Calculated properties

formula	symmetry	system	theory	remark	result
NiSi2	-	open step edge parallel to [11-2] between (111) terraces, fluorite structure, unreconstructed, terrace ending in a whole Si-Ni-Si layer, one layer high, from the vicinal (375) surface with terraces 9.5 Å wide, lowest-energy edge termination in PBEsol at midway chemical potentials, whose least coordinated atom is Si with 5 neighbours, with 1 more Si atom per period than the crystal and its terraces would have, mean over the Ni atoms with 7 neighbours within 2.80 Å	PBEsol	-	displacement Δz from the ideal bulk site along the outward normal of the vicinal surface -0.03 angstrom; mean bond-length relaxation (d − d_bulk)/d_bulk -0.5 %; centroid of the occupied d-projected DOS with respect to EF -3.19 eV
cubic W	Im-3m	surface step with line direction [010] on the (100) plane, unreconstructed, one layer high, from the vicinal (301) surface with terraces 4.7 Å wide, for the W atom with 11 neighbours within 3.28 Å	PBEsol	-	displacement Δz from the ideal bulk site along the outward normal of the vicinal surface 0.00 angstrom; mean bond-length relaxation (d − d_bulk)/d_bulk -0.8 %; centroid of the occupied d-projected DOS with respect to EF -2.60 eV
cubic RuAl	Pm-3m	kink in a step parallel to the [1-11] direction on the (110) facet, unreconstructed, from the vicinal (10 7 -2) surface with kinks 12.0 Å apart and terraces 8.9 Å wide, the sort of kink that has 0.5 fewer Al atoms than the crystal and its terraces would have, mean over the Al atoms with 8 neighbours within 3.09 Å	PBEsol	-	displacement Δz from the ideal bulk site along the outward normal of the vicinal surface -0.08 angstrom; mean bond-length relaxation (d − d_bulk)/d_bulk -0.8 %
cubic BaSnO3	Pm-3m	(100) face, cubic perovskite structure, 16.5 Å slab, relaxed in the 1×1 cell, cut between atomic planes 2.07 Å apart, with Ba and O outermost on one side and Sn and O on the other, on the side cut with Ba and O outermost, for the Ba atom 0.13 Å below the outermost atom	r2SCAN	may depend on the slab's thickness	outward relaxation relative to the bulk-terminated position -0.14 angstrom; in-plane displacement from the bulk position 0.00 angstrom; q_Bader 1.57 e; d_min(Ba-O) 2.832 angstrom
trigonal SiO2	P3121	(11-20) face, α-quartz structure, 17.2 Å slab, relaxed in the 1×1 cell, a corrugated cut whose sides interlock by 1.41 Å, with O outermost on both sides, on one of the slab's two faces, for the Si atom 0.82 Å below the outermost atom	r2SCAN	may depend on the slab's thickness; the slab may have begun to change phase, so it may depend on the thickness; the clean faces are a reconstruction, which may need heat to form	outward relaxation relative to the bulk-terminated position -1.12 angstrom; in-plane displacement from the bulk position 1.26 angstrom; q_Bader 3.22 e; d_min(Si-O) 1.645 angstrom
cubic AlN	F-43m	(111) face, 20.2 Å slab, relaxed in the 1×1 cell, cut between atomic planes 1.89 Å apart, with Al outermost on one side and N on the other, on the side cut with Al outermost, for the outermost Al atom	r2SCAN	may depend on the slab's thickness	outward relaxation relative to the bulk-terminated position 0.00 angstrom; in-plane displacement from the bulk position 1.78 angstrom; q_Bader 1.99 e; d_min(Al-N) 1.888 angstrom; magnetic moment on the atom 0.02 Bohr magnetons
orthorhombic NiAl3	Pnma	(001) face, cementite-type structure, axes c < a < b, 19.0 Å slab, relaxed in the 1×1 cell, cut between atomic planes 1.10 Å apart, with Al outermost on both sides, for the Al atom 0.07 Å below the outermost atom	r2SCAN	-	outward relaxation relative to the bulk-terminated position -0.07 angstrom; in-plane displacement from the bulk position 0.16 angstrom; q_Bader 0.66 e; d_min(Al-Ni) 2.34 angstrom
Ga2O3	C2/m	(010) surface, β-gallia-type structure, axes b < c < a, β = 104°, 13.7 Å slab, relaxed in the 1×1 cell, a cut that shares one atomic plane's atoms between the two sides, with Ga and O outermost on both sides, for the Ga atom 0.43 Å below the outermost atom	r2SCAN	a lower structure may be missing; may depend on the slab's thickness; the clean faces are a reconstruction, which may need heat to form	outward relaxation relative to the bulk-terminated position -0.28 angstrom; in-plane displacement from the bulk position 0.68 angstrom; q_Bader 1.89 e; d_min(Ga-O) 1.797 angstrom
cubic InP	F-43m	(111) face, 20.5 Å slab, relaxed in the 1×1 cell, cut between atomic planes 2.56 Å apart, with In outermost on one side and P on the other, on the side cut with In outermost, for the P atom 0.82 Å below the outermost atom	r2SCAN	may depend on the slab's thickness	outward relaxation relative to the bulk-terminated position 0.04 angstrom; in-plane displacement from the bulk position 0.00 angstrom; q_Bader -0.92 e; d_min(P-In) 2.547 angstrom; magnetic moment on the atom 0.04 Bohr magnetons
Co	P63/mmc	step along [0001] on the (10-10) surface, unreconstructed, terrace ending in a close pair of planes, one layer high, from the vicinal (6-1-50) surface with terraces 13.5 Å wide, lowest-energy edge termination in PBEsol, whose least coordinated atom is Co with 7 neighbours, mean over the Co atoms with 8 neighbours within 2.92 Å	PBEsol	-	displacement Δz from the ideal bulk site along the outward normal of the vicinal surface -0.06 angstrom; mean bond-length relaxation (d − d_bulk)/d_bulk -1.2 %; centroid of the occupied d-projected DOS with respect to EF -2.06 eV; magnetic moment on the atom 1.78 Bohr magnetons